DFT results

LuLaO3 [P3m1, no. 156] (+1.6% uniaxial strain along [0001]) was studied in DFT (PBE), where its lattice parameter a equals 3.751 Å, its lattice constant c equals 6.092 Å, its theoretical density equals 8.094 g/cm^3, its longest O–X distance (X = first-shell neighbor) equals 3.146 Å and its average lateral strain equals -0.341 %.

MoWV2S8 [Pmm2, no. 25] (+1.5% biaxial strain in the (010) plane) was studied in PBE+D3(BJ), where its lattice parameter a equals 3.191 Å, its length of lattice vector b equals 11.70 Å, its lattice constant c equals 5.533 Å, its theoretical density equals 5.128 g/cm^3, its average nearest-neighbor distance equals 2.364 Å and its minimum first-shell coordination distance d_min of Mo equals 2.393 Å.

Within DFT (PBE), Sm2NiAl6Ge4 [R-3m] is found to have a lattice parameter a of 4.177 Å and a lattice constant c of 51.73 Å.

AlGaS3 [Cc, no. 9] (+1.5% biaxial strain in the (001) plane) was studied in DFT (r2SCAN), where its lattice parameter a equals 11.43 Å, its length of lattice vector b equals 6.563 Å, its lattice constant c equals 7.025 Å, its theoretical density equals 2.859 g/cm^3, its average nearest-neighbor distance equals 2.235 Å and its minimum first-shell coordination distance d_min of Al equals 2.187 Å.

Tl12Cr2Mo [Cm, no. 8] was studied in DFT (PBE), where its lattice parameter a equals 5.884 Å, its length of lattice vector b equals 24.36 Å, its lattice constant c equals 5.920 Å and its ∠(a, c) of the conventional cell equals 108.0 degrees.

In3GaAs2Sb2 [P-4m2] (+0.75% biaxial strain in the (001) plane) was studied in DFT (PBE), where its lattice parameter a equals 4.498 Å, its lattice constant c equals 12.52 Å, its theoretical density equals 5.297 g/cm^3, its average nearest-neighbor distance equals 2.707 Å, its minimum first-shell coordination distance d_min of As equals 2.705 Å and its longest As–X distance (X = first-shell neighbor) equals 2.706 Å.

Within DFT (PBE), ordered Sn0.4Ge0.3Si0.3 [Imm2, no. 44] is found to have a lattice parameter a of 4.243 Å, a length of lattice vector b of 4.269 Å, a lattice constant c of 30.32 Å, a theoretical density of 4.698 g/cm^3 and an average nearest-neighbor distance of 2.567 Å.

Within DFT (PBE), CaF2-type NiSi2 is found to have a lattice parameter a of 5.444 Å, a theoretical density of 4.729 g/cm^3 and an average nearest-neighbor distance of 2.357 Å. As measured, NiSi2 (Fm-3m) has a = 5.39 Å (fluorite) and a density of 4.83 g/cm³.

ordered Ta0.25Nb0.75Co2 [P-4m2, no. 115] (-1% biaxial strain in the (001) plane) was studied in DFT-LDA, where its lattice parameter a equals 4.612 Å, its lattice constant c equals 6.653 Å, its theoretical density equals 10.93 g/cm^3, its average nearest-neighbor distance equals 2.436 Å, its minimum first-shell coordination distance d_min of Ta equals 2.706 Å and its longest Ta–X distance (X = first-shell neighbor) equals 2.849 Å.

Cu2Ca3O4Cl2 [I4/mmm, no. 139] (-0.5% biaxial strain in the (001) plane) was studied in DFT (PBE), where its lattice parameter a equals 3.860 Å, its lattice constant c equals 22.17 Å, its theoretical density equals 3.843 g/cm^3, its average nearest-neighbor distance equals 2.253 Å, its minimum first-shell coordination distance d_min of O equals 1.932 Å and its longest O–X distance (X = first-shell neighbor) equals 1.932 Å. Experimentally, unstrained Cu2Ca3O4Cl2 (I4/mmm) has a = 3.863 Å (powder).

Within DFT (PBE), ZrO2 [P42/nmc, no. 137] (at 2 GPa) is found to have a lattice parameter a of 3.612 Å, a lattice constant c of 5.247 Å, a theoretical density of 5.978 g/cm^3 and an average nearest-neighbor distance of 2.079 Å. When ZrO2 (tetragonal, P42/nmc) at ambient pressure is measured, a = 5.11 Å (face-centred fluorite-type cell) and the density is 6.1 g/cm³ (high-temperature form).

WSnO5 [Amm2, no. 38] was studied in DFT (PBEsol), where its lattice parameter a equals 3.808 Å, its length of lattice vector b equals 3.793 Å, its lattice constant c equals 13.55 Å, its theoretical density equals 6.490 g/cm^3, its average nearest-neighbor distance equals 1.897 Å and its minimum first-shell coordination distance d_min of O equals 1.773 Å.